At the r2SCAN level, the point defect v(Sb)⁰ (3-fold site) in KSb₂Se₄ (P1̄) (vs. pure elements, 28 atoms/cell) (remark: doubtful: it includes the strain energy of another functional's geometry) shows an energy of formation of 1.88 eV.
According to LDA, the point defect v(P)⁰ (site 6 of 7) in In₇AlP₇As (Pm) (vs. pure elements, 32 atoms/cell) (remark: doubtful: it includes the strain energy of another functional's geometry) has an energy of formation of 2.62 eV.
According to MACE-MPA-0 (machine-learned potential), the point defect Oᵢ⁰ in BaPbOsO₆ (P312) (vs. pure elements, 27 atoms/cell) has an energy of formation of 0.19 eV.
At the PBEsol level, a neutral Y-on-Au antisite (site 2 of 3) in Y4Au3Zn (Pmm2) (32-atom cell, from the pure elements) shows an energy of formation of 2.86 eV.
According to HSE06, the point defect v(Se)⁰ in Li₂RaGeSe₄ (I4̄2m) (vs. pure elements, 32 atoms/cell) (remark: doubtful: it includes the strain energy of another functional's geometry) has an energy of formation of 2.17 eV.
At the HSE06 level, the point defect Te(Bi)⁰ in In₄BiTe₃ (I4/mmm) (vs. pure elements, 32 atoms/cell) (remark: doubtful: it includes the strain energy of another functional's geometry) shows an energy of formation of -0.64 eV.
According to r2SCAN+rVV10, the point defect Mn(Ge)⁰ in CaMnGe₂O₇ (C2) (vs. pure elements, 33 atoms/cell) has an energy of formation of 0.32 eV.
At the PBEsol level, the point defect Ca(Co)⁰ in Ca₃CoRhO₆ (R3̄c) (vs. pure elements, 44 atoms/cell) (remark: doubtful: the run may have ended in a false, metastable or unconverged electronic or spin state) shows an energy of formation of -4.39 eV.
According to HSE06, the point defect v(O)⁰ (site 3 of 4) in MgZn₇O₈ (C2) (vs. pure elements, 32 atoms/cell) (remark: doubtful: it includes the strain energy of another functional's geometry) has an energy of formation of 4.41 eV.
According to PBEsol, the point defect Asᵢ⁰ in B3 aluminum arsenide (32-atom supercell, Al-rich conditions) has an energy of formation of 4.11 eV.
At the HSE06 level, the point defect Bᵢ⁰ in LaAl₄ (I4/mmm) (25-atom supercell, La-rich conditions) (remark: doubtful: it includes the strain energy of another functional's geometry) shows an energy of formation of 1.96 eV.
According to optB88-vdW, a neutral Zr-on-Hf antisite in HfZr2S6 (P-3m1) (36-atom cell, from the pure elements) (remark: doubtful: it includes the strain energy of another functional's geometry) has an energy of formation of -0.20 eV.
At the r2SCAN+D3(BJ)-ATM level, the point defect v(S)⁰ (site 3 of 6) in HfZr₃S₆Se₂ (P1) (vs. pure elements, 24 atoms/cell) (remark: doubtful: it includes the strain energy of another functional's geometry) shows an energy of formation of 4.34 eV.
At the HSE06 level, the point defect v(Pt)⁰ (next to 2 Cu and 10 Pt) in Pt₈Cu (I4/mmm) (27-atom supercell, Pt-rich conditions) (remark: doubtful: it includes the strain energy of another functional's geometry) shows an energy of formation of 1.22 eV.
At the TM level, the point defect Cᵢ⁰ in HfZrZn₂ (P4/mmm) (vs. pure elements, 32 atoms/cell) (remark: doubtful: it includes the strain energy of another functional's geometry) shows an energy of formation of 0.14 eV.
At the HSE06 level, the point defect v(Sc)⁰ in ScHfN₂ (R3̄m) (vs. pure elements, 28 atoms/cell) (remark: doubtful: it includes the strain energy of another functional's geometry) shows an energy of formation of 3.61 eV.
At the r2SCAN+D3(BJ)-ATM level, the point defect v(N)⁰ (next to 2 Hf and 4 Sc) in MgSc₆HfN₈ (C2/m) (vs. pure elements, 48 atoms/cell) shows an energy of formation of 4.25 eV.
At the rMS-RPBEl level, the point defect v(In)⁰ (next to 3 N and 1 P) in In₂Al₂NP₃ (P3m1) (vs. pure elements, 32 atoms/cell) (remark: doubtful: it includes the strain energy of another functional's geometry) shows an energy of formation of 3.86 eV.
At the r2SCAN level, the point defect Sc(Hf)⁰ in Sc₃HfSn₂C₂ (P3m1) (vs. pure elements, 32 atoms/cell) shows an energy of formation of 0.11 eV.
According to SevenNet-l3i5 (machine-learned potential), a neutral Sc vacancy in Sc2Ir5B2Si (P4/mbm) (40-atom cell, from the pure elements) has an energy of formation of 3.08 eV.
According to rVV10, the point defect v(Pt)⁰ in Hf₃PtSe₈ (P3̄m1) (vs. pure elements, 48 atoms/cell) has an energy of formation of 3.58 eV.
According to PET-OMAD-S (machine-learned potential), the point defect Pd(P)⁰ in BaPdP (P2₁3) (vs. pure elements, 24 atoms/cell) has an energy of formation of 2.01 eV.
At the PET-OMAD-S (machine-learned potential) level, the point defect Pt(Y)⁰ in CaYPt₂ (P4/mmm) (vs. pure elements, 32 atoms/cell) shows an energy of formation of 2.58 eV.
According to OFR2, a neutral H interstitial in Cs2CuMnCl6 (I4/mmm) (30-atom cell, from the pure elements) (remark: doubtful: it includes the strain energy of another functional's geometry) has an energy of formation of 0.50 eV.